Relaxed structures from a DFT study of As on Si's site next to Ga on Si's site in SiO2 (P3221)

They can include metastable forms, forms that only their symmetry keeps from distorting, and reference structures, such as a clean host or a free molecule. Many lattices were held, and may come from another functional. Learned potentials proposed many of the starting structures, and made any amorphous part.

A supercell with the defect (1 As, 1 Ga, 96 O and 46 Si atoms, charge -1, net moment 1 μB), relaxed in HSE06:
144
Lattice="-12.2981 4.2602 0 -2.4596 -12.7805 0 7.3788 4.2602 10.8321" pbc="T T T"
Si -13.444 -6.28 0.027
Si -8.566 -6.282 0.017
Si -3.615 -6.26 0.021
Si -10.989 -1.914 0.05
O -4.607 -10.304 0.621
O -4.612 -1.789 0.628
O -11.973 2.538 0.581
O -7.004 2.504 0.59
O -11.983 -6.064 0.658
O -7.116 -5.996 0.661
O -2.182 -5.979 0.697
O -9.52 -1.716 0.673
O -7.072 -2.541 1.133
O -9.459 1.874 1.11
O -2.154 -11.021 1.193
O -9.546 -6.844 1.17
O -4.645 -6.742 1.164
O -12.016 -2.394 1.19
O -2.133 -2.442 1.172
O -4.587 1.741 1.169
Si -10.947 1.961 1.697
Si -3.621 -10.771 1.807
Si -10.997 -6.59 1.823
Si -6.095 -6.485 1.812
Si -8.52 -2.298 1.803
Si -3.605 -2.24 1.805
Si -6.052 1.996 1.792
Si -1.161 -6.461 1.861
O -11.347 0.452 2.13
O -11.568 -7.967 2.44
O -9.038 -3.707 2.379
O -6.597 0.629 2.444
O -6.593 -7.87 2.464
O -1.662 -7.865 2.476
O -4.104 -3.621 2.465
O -1.671 0.642 2.487
O -3.572 -9.614 2.927
O 1.349 -1.259 2.95
O -3.56 -1.103 2.948
O -5.997 3.131 2.943
O -10.899 -5.485 2.977
O -6.006 -5.353 2.956
O -8.394 -1.202 2.978
O -1.157 -5.364 3.054
Si -7.543 -8.5 3.605
Si -2.607 -8.518 3.609
Si -10.031 -4.244 3.558
Si -5.046 -4.243 3.625
As -0.26 -3.947 3.557
Si -7.506 -0.027 3.616
Si -2.627 0.019 3.629
Si -10.041 4.174 3.595
O -11.006 -3.099 4.035
O -8.48 -7.355 4.235
O -8.451 1.11 4.248
O -3.537 -7.394 4.281
O -5.962 -3.098 4.287
O 1.312 1.044 4.251
O -3.572 1.164 4.253
O -1.581 -3.241 4.632
O -1.708 -9.222 4.744
O -9.087 -4.841 4.746
O -4.139 -4.903 4.775
O 0.786 -4.503 4.764
O -6.547 -0.604 4.778
O -1.713 -0.597 4.807
O -9.093 3.584 4.761
O -4.164 3.657 4.778
Si -3.606 -6.268 5.436
Si -8.564 -6.217 5.383
Ga 1.341 -6.137 5.354
Si -6.025 -1.974 5.446
Si -8.566 2.21 5.416
Si 1.249 2.179 5.403
Si -3.65 2.274 5.422
Si -1.278 -1.956 5.569
O -7.108 -5.982 6.041
O 0.263 -1.78 6.024
O -4.546 -1.682 6.034
O -9.286 -1.648 5.981
O -2.173 -6.039 6.109
O 2.7 2.422 6.051
O -7.128 2.486 6.091
O -2.202 2.503 6.085
O -7.102 6.029 6.535
O -4.653 -6.766 6.564
O 2.72 -2.547 6.566
O 0.232 1.695 6.564
O -4.659 1.769 6.574
O 0.328 -6.751 6.71
O -6.936 -2.479 6.678
O -2.136 -2.212 6.908
Si -6.106 -6.5 7.195
Si 1.26 -2.293 7.191
Si -8.462 -2.227 7.198
Si -6.106 1.999 7.24
Si -1.206 1.971 7.24
Si 3.747 1.993 7.196
Si -1.134 -6.537 7.252
Si -3.685 -2.134 7.32
O -9.037 -3.617 7.815
O -4.204 -3.56 7.843
O -4.193 4.907 7.832
O -1.692 -7.935 7.857
O 0.729 -3.651 7.867
O -6.596 0.617 7.897
O -1.771 0.612 7.899
O 3.27 0.607 7.869
O 1.367 -1.151 8.337
O 3.833 3.134 8.332
O -6.008 -5.396 8.37
O -1.164 -5.419 8.44
O -6.016 3.118 8.4
O -1.094 3.085 8.401
O 3.878 -5.446 8.45
O -3.767 -1.039 8.505
Si 2.317 -8.499 8.961
Si -0.186 -4.289 9.033
Si -5.079 -4.248 9.007
Si 2.308 -0.025 8.998
Si -0.147 4.234 9.02
Si -5.083 4.276 9.019
Si -7.507 -0.024 9.068
Si -2.699 0.025 9.09
O 1.378 1.123 9.643
O 1.373 -7.395 9.656
O -6.026 -3.161 9.721
O -1.088 -3.134 9.696
O 3.862 -3.142 9.721
O -3.561 1.202 9.747
O -6.034 5.396 9.678
O -1.072 5.387 9.657
O -4.05 -4.856 10.091
O 5.705 3.648 10.13
O 0.781 -4.898 10.181
O -1.751 -0.657 10.204
O -6.554 -0.625 10.224
O 3.232 -0.644 10.167
O 0.787 3.617 10.185
O -4.1 3.699 10.158
Si 1.311 -6.279 10.814
Si 1.309 2.232 10.815
Si 6.231 2.289 10.807
Si -1.08 6.557 10.765
